| compound | space group | system | theory | formation energy [eV/atom] |
|---|---|---|---|---|
| Gd₀.₂₅Er₀.₇₅PdSi | Pmmn | substitutionally disordered alloy | DFT-r2SCAN | -1.05 |
| rhombohedral YAuTe₂ | R3m | - | r2SCAN+rVV10 | -1.00 |
| GeSe₀.₇₅S₁.₂₅ | I4̄2d | substitutionally disordered alloy | r2SCAN+rVV10 | -0.36 |
| orthorhombic Ge₂O₃(SO₄) | Pmn2₁ | - | r2SCAN+rVV10 | -1.54 |
| Mg0.5Pd0.5F2 | P42/mnm | random alloy | DFT-r2SCAN | -2.59 |
| AgCuCdGeS₄ | Pmn2₁ | substitutionally disordered alloy | DFT-r2SCAN | -0.47 |
| NiZnP2O7 | C2/m | random alloy | r2SCAN+U | -2.18 |
| Cu₂Hg₀.₇₅Fe₀.₂₅GeS₄ | I4̄2m | substitutionally disordered alloy | DFT-r2SCAN | -0.40 |
| MgGa2S4 | R-3m | - | r2SCAN+rVV10 | -1.08 |
| Gd0.625Y0.375VO3 | Pnma | random alloy | r2SCAN+U | -3.25 |
| Nb₃Te₀.₇₅Ga₀.₂₅ | Pm3̄n | substitutionally disordered alloy | DFT-r2SCAN | -0.27 |
| SrNb5Se8 | C2/m | - | DFT-r2SCAN | -1.12 |